First-principles data

We ran LAK on Cd2SrAs2 (P-3m1, #164) and found that its theoretical band gap is 1.09 eV.